Computed values

1. Ba2SeH2 (10-11) in P-3m1, No. 164, 6.9 Å thick film: PET-OMat-S (machine-learned potential) γ_surf 0.61 J m-2
2. B5As3Sb2 (1 0 0) in C2, No. 5, 11.7 Å thick film: LDA electron affinity 5.15 eV
3. Pd3Mg2Sb in P-3m1, No. 164: PBEsol volume 16.3 Å3/atom
4. BiSn2Ga2 (1 0 1) in I4/mmm, No. 139, 3.8 Å thick film: WC work function 4.13 eV
5. Cs3ClBr2 (10-10) in P-3m1, No. 164, 17.4 Å thick film: vdW-DF3-opt2 electron affinity 1.56 eV
6. VHfTi8Ge6 in I-42m, No. 121: PET-OMat-S (machine-learned potential) volume 16.2 Å3/atom
7. V7Ge (1 0 0) in I4/mmm, No. 139, 4.2 Å thick film: r2SCAN calculated band gap 0.00 eV
8. ZrHf4S10 in P-3m1, No. 164, substitutional niobium impurity at the hafnium site (Nb_Hf) (site 1 of 2), site fraction 1/12: r2SCAN+D3(BJ) net spin magnetization integrated over the cell 1 μ_B, largest on-site spin moment 0.595 μ_B
9. OsO2Br2 in Fmmm, No. 69: vdW-DF-cx (remark: doubtful: the average over energy may be far from the value at the Fermi level itself, and can even change the other way) average DOS within approximately ±0.4 eV of the Fermi level 0.686 states/eV per atom
10. ZnMg5 in R32, No. 155, neutral zinc vacancy defect (Vac_Zn), Zn-rich environment, 48 atoms per supercell: r2SCAN (remark: doubtful) formation energy 0.94 eV
11. Al16Ir7Ti6 in Fm-3m, No. 225, neutral oxygen at an interstitial site (O_i), pure-element reservoirs, 29-atom supercell: HSE06 (remark: doubtful: it includes the strain energy of another functional's geometry) formation energy -4.47 eV
12. Sn3Rh2IrSc3 in P-62m, No. 189: PBEsol formation energy -0.85 eV per atom
13. YCo3Ir2 in P6/mmm: PBEsol volume 14.7 Å3/atom
14. luzonite (Cu3AsS4), substitutional platinum impurity at the arsenic site (Pt_As), site fraction 1/4: r2SCAN average DOS within approximately ±0.4 eV of the Fermi level 0.286 states/eV per atom
15. YAuO in P4/nmm, (100) surface, 9.5 Å film: HSE06 calculated Eg^dir 0.395 eV
16. RbKAlF5 in Pmmm, Tl substituting for K, 1 in 4: r2SCAN a-axis lattice constant 3.728 Å, b lattice parameter 5.972 Å, cell parameter along the c axis 6.222 Å, doped-site bond distance d_avg, averaged over the 10 nearest neighbours 2.898 Å, relative change in mean atomic volume 1.796 %
17. NbAlO4 in F-43m, No. 216: HSE06 calculated maximum bandgap in the neighbourhood of the Fermi energy 6.577 eV, calculated HOMO-LUMO gap 6.577 eV
18. Ru2MnHf3 in P4/mmm, No. 123: PBEsol+DMFT calculated band gap 0.00 eV
19. K2Li2SSe in P4mm, neutral S-on-Se antisite, 24-atom cell: r2SCAN calculated maximum bandgap in the neighbourhood of the Fermi energy 3.432 eV, calculated HOMO-LUMO gap 3.432 eV
20. Pd8Mg (1 0 0) in I4/mmm, No. 139, 16.5 Å thick film: r2SCAN work function 4.64 eV
21. Nb3Hf2C2N3 (1 0 0) in C2/m, No. 12, 13.8 Å thick film: r2SCAN+SOC work function 4.61 eV
22. Zn5CuAg4 (1 1 0) in P4/mmm, No. 123, 6.3 Å thick film: r2SCAN mean NN distance 2.651 Å, separation of the film's two opposite outermost atomic planes 4.292 Å, smallest interatomic separation 2.457 Å
23. HgPd5As in P4/mmm, No. 123: r2SCAN+D3(BJ)-ATM average DOS within approximately ±0.4 eV of the Fermi level 0.392 states/eV per atom
24. Sc2TiSnN in P4/mmm, Fe substituting for Sn, 25% Fe: r2SCAN+rVV10 average DOS within approximately ±0.4 eV of the Fermi level 0.594 states/eV per atom